First-principles data

A surface Zn atom (bonded to 3 O, and to Cl of the adsorbate; 1.7 Å below the adsorbate-free surface's top heavy atom) beside intact adsorbed InCl3 on clean amorphous InGaZnO4 surface (coverage 0.86 per nm²) was studied in PBEsol ΔSCF on r²SCAN+rVV10 geometries (remark: its lab check passed, but had no case like this; one small patch, and a learned potential made the glass; its calibration, in a metal, may not carry over), where its Zn 2p3/2 XPS binding energy referred to the vacuum level of the surface before adsorption and calibrated to a single measured peak equals 1027.48 eV.